When Al₂GeS (I-42d) is calculated with r2SCAN, the lattice constant a is 5.560 Å and the lattice constant c is 11.30 Å.

When a neutral F vacancy in LiTl2GaF6 (P-3m1) (30-atom cell) is calculated with HSE06, the mean outward shift of the defect site's first shell of neighbours is 0.032 Å and the largest shift of a host atom is 0.496 Å.

We ran rigid-ion Morse (force field) on a (110) slab of Ba₂Sn₃O₈ (C2/m) (thickness t = 5.7 Å) and found that its surface energy is 1.09 J/m2.

When a Mg_Bi center in Bi₂O₂Te (I4/mmm) (Mg doping level: 5.56%) is calculated with r2SCAN, the lattice constant a is 3.967 Å, the lattice constant c is 12.92 Å, the mean distance from the doped site to its 4 nearest neighbours is 2.053 Å and the change in volume per atom is -0.114 %.

We ran OFR2 on Ba₂SrTiAl₂O₉ (P-3m1) (remark: doubtful: the average over energy may be far from the value at the Fermi level itself, and can even change the other way) and found that its density of states within about 0.4 eV of the Fermi level is 0.678 states/eV per atom.

We ran r2SCAN+SOC on a (110) slab of Hf₄TiZn₅ (P4/mmm) (thickness t = 4.6 Å) (remark: doubtful: it includes the strain energy of another functional's geometry) and found that its surface energy is 1.99 J/m2.

We ran BEEF-vdW on VSn₂S₆ (R-3) and found that its calculated band gap is 0.00 eV.

We ran optB88-vdW on a (001) slab of La₃Ru₂Cu₄ (C2/m) (thickness t = 8.0 Å) and found that its work function is 3.67 eV.

When a (10-10) film of La2Ir (about 11 Å thick, with Ce for the outermost La) is calculated with LDA (VWN), the net moment is 0.22 μB/atom.

We ran WC on the (101) surface of Y5Zn (P4/mmm) (10.2 Å film) (remark: doubtful: it includes the strain energy of another functional's geometry) and found that its surface energy is 1.24 J/m2.

When the (100) surface of KTlCu2Cl4 (I222) (11.0 Å film) is calculated with HSE06, the electron affinity is 3.08 eV.

We ran PBEsol+DMFT on a V_O⁰ center (site 1 of 2) in Mg₅NiO₆ (C2/m) (supercell size: 36 atoms) and found that its largest lasting moment of a d shell in the paramagnet is 1.899 μB and its largest instantaneous moment of a d shell is 1.926 μB.

When the (110) surface of MnFe3Co (Imm2) (7.9 Å film) is calculated with PBEsol (remark: doubtful), the surface energy is 2.94 J/m2.

When an As_Te center in PbCd₃Se₃Te (Pmm2) (substitution level 1/4) is calculated with r2SCAN, the substitution energy is 1.57 eV.

We ran PBEsol on a (11-20) slab of Ir₂Co₅ (R-3m) (thickness t = 6.5 Å) and found that its mean distance to the nearest neighbour is 2.381 Å, its distance between the film's outermost nuclei is 5.089 Å and its shortest distance between two atoms is 2.311 Å.

We ran HISS on ZrCoBi (F-43m) and found that its volume is 19.1 Å³/atom.